Simulation summary

Within PBEsol on HSE06 geometries, the Si$_{\mathrm{Hf}}$–V$_{\mathrm{O}}$ center in ZrHfO$_4$ in #7 (polar orthorhombic phase, Hf and Zr in alternate (001) planes, charge +1, spin 1/2, on the O site with 2 Hf and 2 Zr at a mean 2.19 Å, about C1 symmetry, nucleus: Hf with 6 O at 2.02 to 2.28 Å, with the most spin) (remark: this charge is never the stable one) is found to have an integrated spin magnetization in the atom's Voronoi volume of 0.260 electrons.

The band of the antisymmetric Ru-C stretch of C bonded to O and Ru (one mode per cell) at the reacting site after the step O-H* + RuCpEt(CO)2 → O-Ru(C5H5)(CO)2* + C2H6 on hydroxylated α-cristobalite SiO$_2$(101) (single silanols, 4.9 OH/nm²) (1.6 nm² per periodic cell) was studied in rev-vdW-DF2 (remark: the product may have lower forms), where its ⟨d⟩ of the stretching bonds equals 1.871 Å.

an F interstitial located at the Sigma 11 (113)[1-10] symmetric tilt boundary in fluorite CoSi$_2$ (solute coverage of one atom per 0.94 nm²) was studied in GGA-PBEsol (remark: not checked against measurements; it's nearly two separate defects in one place), where its segregation energy from its most stable form, which pushes one Co off its site into an interstice, in bulk CoSi2 (negative if bound) (most stable site) equals -1.74 eV.

the abstraction reaction Ga(C$_2$H$_5$)$_3$ + NH$_2$ → Ga(C$_2$H$_4$)(C$_2$H$_5$)$_2$ + NH$_3$ in the gas phase was studied in ωB97M-V//ωB97X-D3(BJ), where its Δ$_r$H(298 K) equals -75.0 kJ/mol, its reaction Gibbs energy Δ$_r$G at 100 °C and 1 bar equals -73.8 kJ/mol, its reaction Gibbs energy Δ$_r$G at 200 °C and 1 bar equals -74.1 kJ/mol, its reaction Gibbs energy Δ$_r$G at 300 °C and 1 bar equals -74.6 kJ/mol and its reaction Gibbs energy Δ$_r$G at 400 °C and 1 bar equals -75.2 kJ/mol.

The ligand transfer Cl* + SiI(CH3)3 → I* + SiCl(CH3)3, which hands I to a top Hf atom (originally bonded to 4 O and 3 Cl) on chlorinated monoclinic HfO2(-111), with 9.2 Cl per nm² (1.31 nm² cell) was studied in HSE06-D3(BJ)//r2SCAN+rVV10 (remark: not checked against measurements; a far lower form of the product probably exists; includes the strain of a crowded layer), where its overall reaction energy, separated reactants to separated products equals 0.00 eV and its reaction energy to the adsorbed products, referenced to the separated reactants, excluding desorption equals 1.40 eV.

the fcc Cu Σ9 (221)/[1-10] symmetric tilt GB with Bi substituted for Cu (1 Bi atom per 0.39 nm² of GB, loaded normal to the GB at 0 K, lateral dimensions fixed, 80-site bicrystal, minimum width 5.1 Å, GB spacing 12 Å, strain relative to the clean bicrystal length, tension positive) was studied in GGA-PBEsol (remark: not fully relaxed), where its normal stress σ at a strain of 18.75% equals 10.4 GPa, its normal stress σ at a strain of 19.5% equals 10.5 GPa and its normal stress σ at a strain of 21% equals 9.9 GPa.

Within r²SCAN, a Ga atom (bonded to 4 O; 3.04 Å from the defect) at an O vacancy (charge 0; the missing O was bonded to 1 Ga and 2 Zn; nearest metals Ga at 1.5 Å, Zn at 1.5 Å, Zn at 1.9 Å, Ga at 3.0 Å and Zn at 3.3 Å) in amorphous Ga-Zn-O with Ga:Zn = 1:2 (remark: not checked against measurements; a learned potential made the glass; with the core hole its sign may differ) is found to have an initial-state Ga 1s core-level binding energy shift relative to the Ga average in the defect-free film of -0.03 eV and a Ga 1s BE shift (initial state only, same atom, defective minus pristine) of 0.16 eV.

Within HISS, the Bi$_{\mathrm{Ge}}$–P$_{\mathrm{Ge}}$ center in diamond-cubic Ge (total magnetic moment 1 μB for q = +1 and 0 μB for q = 0) (remark: one charge is never the lowest (negative U); it has rearranged away from the named sites; one vibration describes it poorly; such barriers missed their lab check, and real ones can be far lower) is found to have a Marcus-theory energy barrier to electron capture, initial charge +1 of 0.00 eV, a classical hole trapping barrier from configuration-coordinate potential energy curves, defect charge 0 before capture of 0.04 eV and a Marcus activation energy for hole capture by the defect in charge state 0 of 0.01 eV.

the elementary step TaI* → Ta* + I* on the Si-terminated TaSi$_2$(10-12) surface bearing 15.7 pre-adsorbed Si per nm² (slab cell with a surface area of 1.53 nm²) was studied in harmonic transition-state theory on RPBE//rev-vdW-DF2 (remark: the surface itself rearranges; the layer rearranges into a lower form than its reference; counts from the reactant's rearranged layer; the top may be too high, as its layer is in a higher form than the reactant's; the layer is metastable), where its log10(k$_f$/s⁻¹) at 200 °C equals 3.2, its log10(k$_f$/s⁻¹) at 300 °C equals 4.8 and its log10(k$_f$/s⁻¹) at 400 °C equals 5.8.

Pd5 cluster adsorbed on clean RuAl(110) (without surface reaction) was studied in GGA-PBEsol (remark: the same calculation in r2SCAN+rVV10 missed its lab check), where its E$_{upright}$/heaped − E$_{flat}$ equals 1.48 eV.

The Cl$_{\mathrm{C}}$–V$_{\mathrm{C}}$ center in 4H-SiC (4H polytype, charge +3, on the C site with 4 Si at 1.89 Å and the C site with 4 Si at 1.88 to 1.90 Å, atom: C with 4 Si at 1.82 to 1.91 Å, 3.1 Å from the defect) was studied in r2SCAN ΔSCF (remark: such values missed their lab check), where its C 1s BE shift referenced to the same crystallographic site in the pristine host equals 1.45 eV, its C 1s core-level shift with respect to the site-averaged pristine bulk value equals 1.42 eV, its initial-state component of the carbon 1s XPS chemical shift, referenced to the same crystallographic site in the defect-free host equals 1.54 eV and its core-hole screening component of the carbon 1s XPS chemical shift vs. the same crystallographic site in the defect-free crystal equals -0.09 eV.

A Zn atom (bonded to 4 O; 3.25 Å from the defect) at an O vacancy with one H 3.3 Å away (charge -1; as H on metal; the missing O was bonded to 2 Ga and 1 Zn; the metals nearest to the vacant site are Ga at 1.6 Å, In at 2.0 Å, Ga at 2.2 Å, Zn at 3.3 Å and In at 3.7 Å) in a-In–Ga–Zn–O with cation ratio In:Ga:Zn = 10:1:1 was studied in HSE06 on r2SCAN geometries (remark: such values missed their lab check; a learned potential made the glass; it may ionize in a larger cell; metals trap two of the electrons, and in HSE06 such forms are almost never as stable as charge +1; includes a lasting rearrangement of the glass), where its ⁶⁷Zn quadrupolar coupling constant C_Q equals -16.2 MHz.

the decomposition of CoCl$_2$* to CoCl* + Cl* over Co/Si-terminated CoSi(100) in the presence of preadsorbed atomic hydrogen (15.4 atoms/nm²) (slab cell with a surface area of 1.17 nm²) was studied in r2SCAN+rVV10//rev-vdW-DF2 (remark: the same calculation in rev-vdW-DF2 missed its lab check on clean surfaces' barriers; the energy of spin polarization is rev-vdW-DF2's; the program warned about an electronic state; the barrier may be too high, as the path starts above the reactants' lowest state; the slab's lower magnetic state isn't used; may be off by tenths of an eV, from the treatment of spin), where its activation energy of the reverse reaction from the separately adsorbed products equals 0.79 eV.

Within binary-encounter-Bethe (BEB) theory on G0W0 levels//ωB97X-D3(BJ), gaseous InMe2(OH) (name: hydroxodimethylindium) (remark: not checked against measurements) is found to have a total ionisation cross section σ$_{ion}$ for 70 eV electrons of 13.0 Å², a total ionisation cross section σ$_{ion}$ for 100 eV electrons of 12.9 Å², a total ionisation cross section σ$_{ion}$ for 200 eV electrons of 10.6 Å², a total ionisation cross section σ$_{ion}$ for 500 eV electrons of 6.43 Å² and a total ionisation cross section σ$_{ion}$ for 1000 eV electrons of 3.97 Å².

Within HSE06-D3(BJ) on r2SCAN+rVV10 geometries, one Cl atom on free-standing monolayer h-BN with a six-atom hole (one ring) (remark: barely checked against measurements) is found to have an energy released on binding the free atom at its most stable site of 3.73 eV, a deepest-site energy referenced to half the gas-phase Cl$_2$ energy, negative if favorable of -2.41 eV and an energy of the deepest site relative to adsorption on the pristine sheet of -3.23 eV.

An O atom (bonded to 1 Al at 1.77 Å, 1 Hf at 1.99 Å and 1 Ti at 2.04 Å; bonded to the added Al; 2.0 Å into the monoclinic HfO2(010) from the electrode's outer plane) at Al on Hf's site (3.3 Å into the monoclinic HfO2(010) from the electrode's outer plane) in a stack of metal-insulator-metal stack of monoclinic (010) HfO$_2$ with (001) TiN electrodes was studied in PBEsol ΔSCF on r2SCAN geometries (remark: atoms' shifts narrowly missed their lab check; one small model of the interface; the stack has a lower, rebuilt form; the shift's zero is unsure by a few tenths of an eV), where its ΔBE(O 1s) vs. the defect-free m-HfO$_2$(010) mean at 3–5.5 Å from the metal equals -0.55 eV, its initial-state O 1s binding-energy shift with respect to the mean peak position 3–5.5 Å from the metal in monoclinic HfO$_2$(010) without the defect equals -0.58 eV and its final-state (screening) component of the O 1s binding-energy shift with respect to the mean peak position 3–5.5 Å from the metal in monoclinic HfO$_2$(010) without the defect equals 0.03 eV.

Within LAK on r2SCAN geometries, an O atom (bonded to 1 In and 3 Ga at 1.84 to 2.61 Å) in amorphous In-Ga-Zn oxide (In:Ga:Zn = 1:4:1) (defect-free, quenched sample 6) (remark: such values missed their lab check; a learned potential made the glass) is found to have a ¹⁷O NMR quadrupolar coupling parameter C_Q of 2.97 MHz.

Within rev-vdW-DF2, the dissociation of adsorbed H$_2$O into adsorbed OH and H on I-precovered Mo(321) (6.3 I atoms per nm²) (slab cell with a surface area of 1.11 nm²) (remark: this method missed its lab check on clean surfaces' barriers) is found to have an E$_a$ from the adsorbed reactant of 0.43 eV, an activation energy of the reverse reaction from the separately adsorbed products of 1.61 eV and a TS energy shift, covered minus clean surface, gas-referenced of 0.32 eV.

Within HSE06 on r2SCAN+rVV10 geometries, m-phase HfO$_2$ (P21/c) containing barium at 3.12% and tantalum at 6.25% of all cations (fully relaxed, single Hf$_{29}$Ta$_2$BaO$_{64}$ SQS) (remark: not checked against measurements) is found to have a total energy relative to the ferroelectric orthorhombic phase (Pca21) of -59.1 meV per formula unit.

Within r²SCAN, the Ca$_{\mathrm{Ga}}$–Ge$_{\mathrm{Ga}}$ center in wurtzite GaN in #186 (charge state 0) (remark: such values missed their lab check) is found to have a defect-induced change in the 1s binding energy of one nitrogen atom 1.3 Å from the center of the defect (initial-state model, relative to the perfect crystal) of -0.40 eV, a defect-induced change in the 1s binding energy of one nitrogen atom 2.0 Å from the center of the defect (initial-state model, relative to the perfect crystal) of 0.69 eV, a mean initial-state N 1s binding energy shift of 2 atoms at 2.8 Å from the defect centre, relative to the pristine crystal of -1.04 eV, a mean initial-state N 1s binding energy shift of 2 atoms at 3.1 Å from the defect centre, relative to the pristine crystal of 0.58 eV and a defect-induced change in the 1s binding energy of one nitrogen atom 3.7 Å from the center of the defect (initial-state model, relative to the perfect crystal) of -1.03 eV.

The recoil ejection of In from the surface of rearranged form of amorphous InGaZnO4 with OH (kick along the outward normal to the In atom, which has 6 In-O bonds to the surface and lies 2.19 Å below the highest atom, 1.16 nm² cell at 0 K) was studied in r2SCAN+rVV10 on r2SCAN geometries (remark: not checked against measurements; a learned potential made the glass), where its ΔE for removal of neutral In to infinity (all atoms frozen) equals 12.69 eV.

Within r²SCAN, the N_O defect in a-Ga-Zn-O (Ga/Zn = 5/1) (in place of an O atom that had three Ga nearest neighbors at 1.84, 1.86 and 2.01 Å) (remark: a learned potential made the glass; not checked against measurements, and a related check on crystals missed; a single hole may be bound too weakly; one site in one model; may include the glass's own relaxation; includes a lasting rearrangement of the glass) is found to have a donor ionization energy (0/1+) of 1.83 eV and a (0/1+) defect level above the top of the valence band of 0.57 eV.

The bound C–vacancy pair, with the vacancy on the Si site, in NiSi$_2$ in #225 was studied in r²SCAN (remark: not checked against measurements), where its base-10 logarithm of the number of vacancies per host atom needed to bind half of the carbon atoms at 100 °C equals -9.2, its base-10 logarithm of the number of vacancies per host atom needed to bind half of the carbon atoms at 400 °C equals -5.0 and its base-10 logarithm of the number of vacancies per host atom needed to bind half of the carbon atoms at 800 °C equals -3.0.

Within harmonic transition-state theory on rev-vdW-DF2, the reaction Al(dmap)(CH3)2* → Al(dmap)(CH3)* + CH3* on Al/Cu-terminated η2-CuAl(001) (axes b < c < a) (dmap: 1-dimethylamino-2-propoxide) (remark: this method missed its lab check on barriers) is found to have a log10(k$_f$/s⁻¹) at 200 °C of 8.5, a log10(k$_f$/s⁻¹) at 300 °C of 9.3, a log10(k$_f$/s⁻¹) at 400 °C of 9.9, a log10 of the backward rate constant in site⁻¹ s⁻¹ at 300 °C and unit coverages of 6.2 and a log10 of the reaction probability per incident gas molecule at 300 °C of 0.0.

Within PW6B95-D3(BJ)//ωB97X-D3(BJ), the product complex of the gas-phase ligand exchange Ru(CH3)Cp(CO)2 + AlCl3 → RuCpCl(CO)2 + Al(CH3)Cl2 (singlet) (remark: not checked against measurements) is found to have a relative enthalpy at 298 K (vs. separated reactants) of -74.8 kJ/mol.

a wurtzite-type Al$_{0.67}$Sc$_{0.33}$N(0001) capacitor with Ti-terminated TiN(111) electrodes at zero bias (8 cation planes thick, ordered alloy with zigzag chains of the rarer cation, rock-salt TiN strained to fit the film, single domain, with 1/3 O added for each outermost cation at its top interface) was studied in spin-polarized r2SCAN+rVV10 on geometries relaxed without spin (remark: not checked against measurements; the electrode is strained by up to 5.6%; an interface reacted), where its energy difference between polarization states (up minus down) equals -0.47 J/m^2.

rock salt Al0.75Sc0.25N with As on 4.17% of the anion sites (stress-free, one quasi-random Al36Sc12N46As2 cell) was studied in HSE06 on r2SCAN+rVV10 geometries (remark: this method missed its lab check), where its calculated energy band gap (counting any defect levels) equals 1.78 eV.

Within ωB97M-V/SMD//B3LYP-D4, the second transition state in the aqueous oxidation of the Zn-S bond of Zn(OH)(H2O)2-SH (a cluster model of ZnS) by H2O2 (3 further explicit waters, etchant at 1 mol/L, multistep oxidation; at this point: Zn-O forms, S-O forms, Zn-S breaks, O-O breaks and H transfer) (remark: probably too high, as this functional overestimates saddles with a long O-O bond) is found to have a bond order (Wiberg) of the Zn–S linkage to the departing fragment of 0.21, a partial charge on the central Zn from IAO population analysis of 1.53 e, a partial charge on the leaving sulfur from intrinsic atomic orbital analysis of -0.59 e and a Zn-O Wiberg bond order (forming bond) of 0.10.

Within rev-vdW-DF2, the band of the antisymmetric deformation of CH3 bonded to Al and Ru (the higher in wavenumber of 2 such; one mode per cell) at the reacting site after the step AlMe3 → AlMe2* + Me* on Ru(0001) + 1/4 ML O (hcp hollows, 2×2) (1.0 nm² per periodic cell) (remark: such values missed their lab check in r2SCAN+rVV10; the product may have lower forms) is found to have a harmonic frequency ω of 1360 cm-1.

Within ωB97X-D3(BJ), the reactant complex of the gas-phase abstraction W((CH3)3CN)2(N(CH3)2)2 + OH → W((CH3)3CN)2(CH3NCH2)(N(CH3)2) + H2O (total electron spin 1/2) is found to have an entropy minus the summed entropies of the isolated reactants, all at 1 bar and 298 K of -144.5 J/(mol K), an additional inter-reactant W–O bond distance of 2.02 Å, an order of the additional tungsten-oxygen bond between the two reacting species from Mayer analysis of 0.92, a Hirshfeld fragment charge (first reactant) of 0.26 e and an excess of spin-up over spin-down electrons on the first reactant's atoms of 0.98.

An As atom (bonded to 1 H at 1.51 Å, 1 Al at 2.45 Å, 1 Ga at 2.53 Å and 1 In at 2.66 Å; bonded to the added H; 1.4 Å into the In0.5Ga0.5As from the interface) at a regular As-As bond with added 2 H (charge +2; 1.1 Å into the In0.5Ga0.5As from the interface) in a stack of Al$_2$O$_3$ on In$_{0.5}$Ga$_{0.5}$As(001) with As termination was studied in HSE (remark: one small model of the interface; the alloy is an ordered stand-in; atoms move off their sites), where its IAO partial charge on As in the ground state equals -0.12 e.

interstitial H in amorphous In2O3 (in cells of 150 atoms) (averaged over samples, E$_F$ at the CBM, relative to ½H$_2$) was studied in HSE06 (relaxed in HSE06) (remark: a learned potential made the glass; the activation energy is too high, to judge by measurements on In-Ga-Zn oxides), where its formation plus migration energy for long-range diffusion, from the lowest-energy site, charge state +1 equals -0.34 eV.